non-crystalline Al₀.₄₈Zr₀.₃₅La₀.₁₇O₀.₈₆N₀.₅₅ by r2SCAN with HSE06's shift (remark: a learned potential made the glass) => calculated optical band gap E<sub>g</sub> from the Tauc plot 3.68 eV, refractive index n at λ = 633 nm 2.175
a-Si<sub>0.69</sub>Ca<sub>0.31</sub>O<sub>1.69</sub> by r2SCAN+rVV10 (remark: a learned potential made the glass) => dens. 2.523 g/cm³, elastic modulus (E) 67.3 GPa, avg. CN of cations 4.55, average distance between bonded atoms 1.915 angstrom, E<sub>form</sub> -3.10 eV per atom
a-Hf<sub>0.72</sub>Mg<sub>0.23</sub>Y<sub>0.05</sub>O<sub>1.75</sub> by DFT-r2SCAN (remark: a learned potential made the glass) => ε<sub>s</sub> 17.1
amorphous Ta64Hf29La7 oxide by r2SCAN+rVV10 (remark: a learned potential made the glass) => dens. 8.026 g/cm³, elastic modulus (E) 107 GPa, avg. CN of cations 6.06, average distance between bonded atoms 2.060 angstrom, E<sub>form</sub> -3.27 eV per atom
amorphous Si77Al13La10 oxide by r2SCAN+rVV10 (remark: a learned potential made the glass) => dens. 2.807 g/cm³, elastic modulus (E) 72.6 GPa, avg. CN of cations 4.31, average distance between bonded atoms 1.800 angstrom, E<sub>form</sub> -3.07 eV per atom
amorphous Zr88Hf12 oxide by r2SCAN+rVV10 (remark: a learned potential made the glass) => dens. 6.076 g/cm³, elastic modulus (E) 136 GPa, avg. CN of cations 6.59, average distance between bonded atoms 2.135 angstrom, E<sub>form</sub> -3.67 eV per atom
a-S<sub>0.38</sub>Sb<sub>0.25</sub>Ge<sub>0.21</sub>Se<sub>0.16</sub> by DFT-r2SCAN (remark: a learned potential made the glass) => ε<sub>s</sub> 15.2
a-Te<sub>0.77</sub>Se<sub>0.14</sub>Si<sub>0.09</sub> by r2SCAN+rVV10 (remark: a learned potential made the glass) => dens. 5.210 g/cm³, elastic modulus (E) 16.7 GPa, ⟨CN⟩ 2.35, average distance between bonded atoms 2.683 angstrom, E<sub>form</sub> 0.0242 eV per atom
Co<sub>0.82</sub>B<sub>0.12</sub>Ta<sub>0.06</sub> metallic glass by DFT-r2SCAN (remark: a learned potential made the glass) => dens. 9.433 g/cm³, ⟨CN⟩ 12.2, average distance between bonded atoms 2.465 angstrom, E<sub>form</sub> 0.0518 eV per atom
amorphous As24Sb23Ge11.5S41.5 by r2SCAN+D3 (remark: a learned potential made the glass) => calculated bandgap without tail states 1.51 eV
a-Si<sub>0.58</sub>Al<sub>0.33</sub>B<sub>0.09</sub>O<sub>1.79</sub> by r2SCAN with HSE06's shift (remark: a learned potential made the glass) => calculated optical band gap E<sub>g</sub> from the Tauc plot 6.70 eV, refractive index n at λ = 633 nm 1.519
amorphous Ta66Si26Nb8 oxide by DFT-r2SCAN (remark: a learned potential made the glass) => ε<sub>s</sub> 13.2
a-Si<sub>0.62</sub>Ba<sub>0.38</sub>O<sub>1.62</sub> by r2SCAN+rVV10 (remark: a learned potential made the glass) => dens. 3.837 g/cm³, elastic modulus (E) 60.4 GPa, avg. CN of cations 5.41, average distance between bonded atoms 2.267 angstrom, E<sub>form</sub> -3.15 eV per atom
amorphous Hf66Y34 oxide by r2SCAN with HSE06's shift (remark: a learned potential made the glass) => calculated optical band gap E<sub>g</sub> from the Tauc plot 5.49 eV, refractive index n at λ = 633 nm 2.046
amorphous silicon aluminum strontium zirconium oxynitride (Si<sub>0.31</sub>Al<sub>0.23</sub>Sr<sub>0.23</sub>Zr<sub>0.23</sub>O<sub>0.76</sub>N<sub>0.597</sub>) by DFT-r2SCAN (remark: a learned potential made the glass) => ε<sub>s</sub> 12.2
a-In<sub>0.62</sub>Al<sub>0.16</sub>Ga<sub>0.15</sub>Sn<sub>0.07</sub>O<sub>1.54</sub> by r2SCAN with HSE06's shift (remark: a learned potential made the glass) => refractive index n at λ = 633 nm 2.018
a-Hf<sub>0.35</sub>La<sub>0.24</sub>Y<sub>0.21</sub>Zr<sub>0.2</sub>O<sub>1.78</sub> by r2SCAN+rVV10 (remark: a learned potential made the glass) => dens. 6.945 g/cm³, elastic modulus (E) 119 GPa, avg. CN of cations 6.49, average distance between bonded atoms 2.254 angstrom, E<sub>form</sub> -3.76 eV per atom
amorphous aluminum strontium boron oxynitride (Al<sub>0.6</sub>Sr<sub>0.26</sub>B<sub>0.14</sub>O<sub>1.27</sub>N<sub>0.067</sub>) by r2SCAN with HSE06's shift (remark: a learned potential made the glass) => calculated optical band gap E<sub>g</sub> from the Tauc plot 5.32 eV, refractive index n at λ = 633 nm 1.680
a-Ga<sub>0.6</sub>Al<sub>0.22</sub>Sn<sub>0.18</sub>O<sub>1.59</sub> by DFT-r2SCAN (remark: a learned potential made the glass) => ε<sub>s</sub> 11.3
amorphous aluminum hafnium oxynitride (Al<sub>0.56</sub>Hf<sub>0.44</sub>O<sub>1.405</sub>N<sub>0.21</sub>) by r2SCAN with HSE06's shift (remark: a learned potential made the glass) => calculated optical band gap E<sub>g</sub> from the Tauc plot 4.45 eV, refractive index n at λ = 633 nm 1.983
amorphous aluminum lanthanum hafnium silicon oxynitride (Al<sub>0.49</sub>La<sub>0.29</sub>Hf<sub>0.13</sub>Si<sub>0.09</sub>O<sub>1.073</sub>N<sub>0.358</sub>) by DFT-r2SCAN (remark: a learned potential made the glass) => ε<sub>s</sub> 15.2
a-Hf<sub>0.61</sub>Ti<sub>0.39</sub>O<sub>x</sub> by DFT-r2SCAN (remark: a learned potential made the glass) => ε<sub>s</sub> 22.8
a-Se<sub>0.72</sub>Sn<sub>0.14</sub>Te<sub>0.09</sub>As<sub>0.05</sub> by r2SCAN+rVV10 (remark: a learned potential made the glass) => dens. 4.659 g/cm³, elastic modulus (E) 14.8 GPa, ⟨CN⟩ 2.37, average distance between bonded atoms 2.509 angstrom, E<sub>form</sub> -0.0766 eV per atom
amorphous Al67Hf24Ti9 oxide by r2SCAN with HSE06's shift (remark: a learned potential made the glass) => calculated optical band gap E<sub>g</sub> from the Tauc plot 4.79 eV, refractive index n at λ = 633 nm 1.873
amorphous Zn74Sn26 oxide by r2SCAN+rVV10 (remark: a learned potential made the glass) => dens. 6.034 g/cm³, elastic modulus (E) 107 GPa, avg. CN of cations 4.70, average distance between bonded atoms 2.020 angstrom, E<sub>form</sub> -1.62 eV per atom
a-Si<sub>0.5</sub>Y<sub>0.24</sub>B<sub>0.18</sub>Al<sub>0.08</sub>O<sub>1.75</sub> by r2SCAN+rVV10 (remark: a learned potential made the glass) => dens. 3.120 g/cm³, elastic modulus (E) 76.5 GPa, avg. CN of cations 4.45, average distance between bonded atoms 1.848 angstrom, E<sub>form</sub> -3.13 eV per atom
a-Si<sub>0.74</sub>Al<sub>0.26</sub>O<sub>1.87</sub> by r2SCAN+rVV10 (remark: a learned potential made the glass) => dens. 2.325 g/cm³, elastic modulus (E) 74.6 GPa, avg. CN of cations 4.01, average distance between bonded atoms 1.653 angstrom, E<sub>form</sub> -2.98 eV per atom
a-Si-N (48 at.% N, balance Si, 2.875 g/cm3) by r2SCAN+rVV10 (remark: a learned potential made the glass) => elastic modulus (E) 225 GPa, average distance between bonded atoms 1.861 angstrom, E<sub>form</sub> -0.799 eV per atom, p -3.1 GPa
a-Te<sub>0.41</sub>Sb<sub>0.27</sub>Ge<sub>0.18</sub>Sn<sub>0.14</sub> by r2SCAN+rVV10 (remark: a learned potential made the glass) => dens. 5.838 g/cm³, elastic modulus (E) 27.0 GPa, ⟨CN⟩ 3.01, average distance between bonded atoms 2.845 angstrom, E<sub>form</sub> 0.0133 eV per atom
amorphous Ge26Sn8Se45Te21 by r2SCAN+rVV10 (remark: a learned potential made the glass) => dens. 4.844 g/cm³, elastic modulus (E) 19.4 GPa, ⟨CN⟩ 2.67, average distance between bonded atoms 2.539 angstrom, E<sub>form</sub> -0.149 eV per atom
amorphous Sb41Te47S12 by r2SCAN+rVV10 (remark: a learned potential made the glass) => dens. 5.562 g/cm³, elastic modulus (E) 20.2 GPa, ⟨CN⟩ 2.61, average distance between bonded atoms 2.824 angstrom, E<sub>form</sub> -0.0397 eV per atom
amorphous silicon zirconium calcium aluminum oxynitride (Si<sub>0.64</sub>Zr<sub>0.17</sub>Ca<sub>0.1</sub>Al<sub>0.09</sub>O<sub>1.172</sub>N<sub>0.456</sub>) by DFT-r2SCAN (remark: a learned potential made the glass) => ε<sub>s</sub> 8.65